DFT results

formula	symmetry	system	functional	remark	result
gas-phase reaction P(iPr)Cl2 → PCl2 + iPr	-	-	a collision-limit estimate on ωB97M(2)//PBE0-D3(BJ)	not checked against measurements	upper-limit estimate of log10(k∞ / s⁻¹) at T = 200 °C -11.8; upper-limit estimate of log10(k∞ / s⁻¹) at T = 300 °C -6.3; upper-limit estimate of log10(k∞ / s⁻¹) at T = 400 °C -2.4
Heusler ScPd2In	Fm-3m	r2SCAN structure	PBEsol + Boltzmann transport with a constant mean free path	the same calculation in r2SCAN missed its lab check; the lattice has imaginary phonons at 295 K in one or more functionals	effective carrier density derived from the magnitude of the averaged Hall coefficient at 295 K 6.15 ×10²² cm⁻³; Hall-effect mobility at 295 K per nm of carrier mean free path 1.02 cm² V⁻¹ s⁻¹
amorphous In-Ga-Zn oxide (In:Ga:Zn = 2:2:1)	-	O atom (bonded to 1 In, 1 Ga and 1 Zn at 1.85 to 2.01 Å), defect-free, quenched sample 7	LAK on r2SCAN geometries	such values missed their lab check; a learned potential made the glass	¹⁷O quadrupolar coupling constant C_Q 4.54 MHz
Ba-doped polar orthorhombic HfO2 (Pca2₁) with Ba on 3.12% of cation sites and charge-compensating vacancies on 1.56% of O sites	-	epitaxial constraint: polar phase (111), biaxial strain +1%, orientation of lowest energy for this phase, 1 SQS, Hf31BaO63	HSE06 on r2SCAN+rVV10 geometries	not checked against measurements	calculated Eg (counting any defect levels) 5.59 eV